Crystal, Space group, Case, Method, Remark, Result
"hydroxylated (101) surface of α-cristobalite SiO2, 4.9 OH nm⁻², all single silanols", -, "reaction O-SiHCl2* + O3 → O-SiCl2(OOOH)* (oxidant's insertion; following O-H* + SiHCl3 → O-SiHCl2* + HCl; the grafted Si is bonded to one O of the surface), 1.63 nm² simulation cell", transition-state theory on HSE06-D3(BJ)//r2SCAN+rVV10, not checked against measurements; one determinant describes ozone poorly, "log10 of the rate constant of crossing the barrier in s⁻¹ (from the adsorbed state, 300 °C) 7.9"
isolated Nb(ads) at step B (triangular microfacet) of Ir(111), -, -, transition-state theory on r2SCAN+rVV10, this method missed its lab check on barriers; the program warned about an electronic state, rate per path of descending the step by a hop (25 °C) 0.0086 s⁻¹; rate per path of descending the step by a hop (100 °C) 7.0 s⁻¹; rate per path of descending the step by a hop (250 °C) 15000 s⁻¹; rate per path of descending the step by a hop (400 °C) 1e+06 s⁻¹
"gallium zinc oxide (amorphous, 1 Ga per 2 Zn)", -, "O atom (bonded to 3 Zn; 2.31 Å from the defect) at interstitial H (charge -1; as a hydroxyl; nearest metals Zn at 2.3 Å, Zn at 2.4 Å, Zn at 2.6 Å, Zn at 2.7 Å and Ga at 3.0 Å)", r²SCAN, "not checked against measurements; a learned potential made the glass; metals trap two of the electrons, and in HSE06 such forms are almost never as stable as charge +1; includes a lasting rearrangement of the glass; without the cell's charged background, about 0.2 eV higher per unit of positive charge; with the core hole its sign may differ", initial-state O 1s binding-energy shift (relative to its element's mean in the defect-free film) -0.57 eV; initial-state O 1s binding-energy shift (relative to the same atom without the defect) -0.08 eV
uncoated rutile-phase TiO2(110), -, "ordered monolayer of the phosphonic acid C12H24F3O3P (R-PO(OH)2 → RPO3H* + H*, R = 12,12,12-trifluorododecyl, H* on a surface anion), 2.61 molecules per square nanometre, with 1 in the computational cell", optB88-vdW on rev-vdW-DF2 geometries, this kind of calculation missed its lab check; sensitive to the slab's thickness; such changes were mostly too negative, "change in work function on coating (the step in the vacuum level, with no band bending) -0.89 eV"
reaction Ru(acac)2(CO)2* → Ru(acac)2(CO)* + CO* on Ru(10-15) precovered with 5.9 CO per nm², -, "1.69 nm² cell, acac: acetylacetonate", harmonic transition-state theory on RPBE//rev-vdW-DF2, "may be too fast, as any rise to the separated fragments isn't counted; the reactant is unbound in this method, so this means little", log10 of the forward rate constant in s⁻¹ (200 °C) 12.0; log10 of the forward rate constant in s⁻¹ (300 °C) 12.2; log10 of the forward rate constant in s⁻¹ (400 °C) 12.2
"Ti(OH)3-OSi(OH)3 + HF2⁻ reaction in water (Ti–O bond breaking, Ti silicate cluster model)", -, "plus 3 explicit H2O, etchant conc. 1 M, route beginning with attachment of the incoming group to the metal", ωB97M-V/C-PCM//B3LYP-D4, "this method missed its lab check; includes the metal's uptake of water; the metal may hold too few waters; forms with a further bridge, which can be much lower, were left out", "Gibbs energy of the reactant complex relative to the separated reactants (25 °C) -14.9 kJ/mol; Gibbs energy of the first intermediate relative to the separated reactants (with the bond whole and a new group other than water on the metal, 25 °C) -38.9 kJ/mol; Gibbs energy of the second transition state relative to the separated reactants (Ti-F forms, 25 °C) -25.2 kJ/mol; Gibbs energy of the third transition state relative to the separated reactants (H transfer, 25 °C) -35.2 kJ/mol"
LaAl2, "Fd-3m, No. 227", N–vacancy defect pair (N_i–v_Al), LAK + defect scattering theory, not checked against measurements, residual resistivity in the dilute limit 50.0 μΩ cm per at.%
adsorbate-free MgO(100), -, "ordered monolayer of the sulfonic acid C12H26O3S (R-SO3H → RSO3* + H*, R = dodecyl, H* on a surface anion), 3.79 molecules per square nanometre, with 1 in the computational cell", rev-vdW-DF2, not checked against measurements, "reaction energy per molecule (from the uncoated surface and the gas, negative if favourable) -2.63 eV; reaction energy per area (from the uncoated surface and the gas, negative if favourable) -10.0 eV/nm²"